Computed values

r²SCAN predicts that LaNb$_3$O$_9$ (#11) has a mean Bader effective charge Q$_B$ of La of 2.24 e, a mean Bader effective charge Q$_B$ of Nb of 2.90 e and a mean Bader effective charge Q$_B$ of O of -1.21 e. r2SCAN+rVV10 predicts that Ba$_2$HfSeS$_3$ (#71) has a mean Bader effective charge Q$_B$ of Ba of 1.52 e, a mean Bader effective charge Q$_B$ of Hf of 2.20 e, a mean Bader effective charge Q$_B$ of Se of -1.23 e and a mean Bader effective charge Q$_B$ of S of -1.34 e. r²SCAN predicts that AcCrO$_4$Cl (#12) has a mean Bader effective charge Q$_B$ of Cr of 2.22 e, a mean Bader effective charge Q$_B$ of Ac of 2.40 e, a mean Bader effective charge Q$_B$ of Cl of -0.75 e and a mean Bader effective charge Q$_B$ of O of -0.97 e. r²SCAN gives ErCuPb (#186) a mean Bader effective charge Q$_B$ of Er of 1.55 e, a mean Bader effective charge Q$_B$ of Cu of -0.53 e and a mean Bader effective charge Q$_B$ of Pb of -1.01 e. r2SCAN+rVV10 gives Eu$_{11}$Cd$_6$Sb$_{12}$ (#12) a mean Bader effective charge Q$_B$ of Eu of 1.31 e, a mean Bader effective charge Q$_B$ of Cd of 0.09 e and a mean Bader effective charge Q$_B$ of Sb of -1.24 e. r²SCAN predicts that Gd$_2$HgPb$_3$ (#65) has a mean Bader effective charge Q$_B$ of Gd of 1.38 e, a mean Bader effective charge Q$_B$ of Hg of -0.64 e and a mean Bader effective charge Q$_B$ of Pb of -0.71 e. r2SCAN+rVV10 gives LaInCl$_4$ (#62) a mean Bader effective charge Q$_B$ of La of 2.13 e, a mean Bader effective charge Q$_B$ of In of 0.82 e and a mean Bader effective charge Q$_B$ of Cl of -0.74 e. r²SCAN predicts that La$_3$PdZn$_2$ (#123) has a mean Bader effective charge Q$_B$ of La of 1.22 e, a mean Bader effective charge Q$_B$ of Pd of -1.47 e and a mean Bader effective charge Q$_B$ of Zn of -1.10 e. r²SCAN predicts that Hf2Zr7Rh2 (C2/m) has a mean Bader effective charge Q$_B$ of Hf of 0.92 e, a mean Bader effective charge Q$_B$ of Zr of 0.32 e and a mean Bader effective charge Q$_B$ of Rh of -2.05 e. r²SCAN gives Zr$_{10}$MoBi$_5$ (#97) a mean Bader effective charge Q$_B$ of Zr of 0.93 e, a mean Bader effective charge Q$_B$ of Mo of -1.57 e and a mean Bader effective charge Q$_B$ of Bi of -1.55 e. r²SCAN predicts that Ba$_3$Sc$_2$TeO$_9$ (#186) has a mean Bader effective charge Q$_B$ of Ba of 1.60 e, a mean Bader effective charge Q$_B$ of Sc of 2.05 e, a mean Bader effective charge Q$_B$ of Te of 3.37 e and a mean Bader effective charge Q$_B$ of O of -1.37 e. r2SCAN+U gives EuMn$_7$O$_{12}$ (#204) a mean Bader effective charge Q$_B$ of Eu of 1.93 e, a mean Bader effective charge Q$_B$ of Mn of 1.82 e and a mean Bader effective charge Q$_B$ of O of -1.22 e. r²SCAN predicts that Ba$_2$HfO$_4$ (#139) has a mean Bader effective charge Q$_B$ of Ba of 1.54 e, a mean Bader effective charge Q$_B$ of Hf of 2.65 e and a mean Bader effective charge Q$_B$ of O of -1.43 e. r²SCAN gives Ti$_4$Ga$_5$Sn (#83) a mean Bader effective charge Q$_B$ of Ti of 1.05 e, a mean Bader effective charge Q$_B$ of Ga of -0.66 e and a mean Bader effective charge Q$_B$ of Sn of -0.89 e. r²SCAN predicts that Ni2TbSb2 (P4/nmm) has a mean Bader effective charge Q$_B$ of Tb of 1.63 e, a mean Bader effective charge Q$_B$ of Ni of -0.47 e and a mean Bader effective charge Q$_B$ of Sb of -0.35 e. r2SCAN+U predicts that CaZnV$_2$O$_6$ (#2) has a mean Bader effective charge Q$_B$ of Ca of 1.63 e, a mean Bader effective charge Q$_B$ of Zn of 1.34 e, a mean Bader effective charge Q$_B$ of V of 2.15 e and a mean Bader effective charge Q$_B$ of O of -1.21 e.